DFT results

HfTi<sub>2</sub>O<sub>5</sub> (space group Cm), biaxially strained by -2.4% in the (001) plane by GGA-PBEsol -> lattice constant a 9.574 Å, lattice constant b 3.858 Å, lattice constant c 9.737 Å, density 6.548 g/cm³, mean distance to the nearest neighbour 1.939 Å, shortest distance from O to its first shell of neighbours 1.840 Å
ordered InTe<sub>0.5</sub>Se<sub>0.5</sub> (space group P6<sub>3</sub>mc) by rev-vdW-DF2 -> lowest optical phonon at the zone centre (negative if imaginary) 18.57 cm⁻¹
AlZrNbN<sub>3</sub> (space group I4mm), at the lattice parameters of NbZrCrN<sub>3</sub> by r²SCAN -> calculated band gap 0.00 eV
BiInMn<sub>3</sub>Ti<sub>3</sub> (space group Amm2) by PET-OMat-S (machine-learned potential) -> shear modulus (Hill average) 37.40 GPa, Young's modulus (Hill average) 95.79 GPa, Poisson's ratio (Hill average) 0.281, longitudinal speed of sound in a polycrystal 4.014 km/s, transverse speed of sound in a polycrystal 2.217 km/s, elastic Debye temperature 284.7 K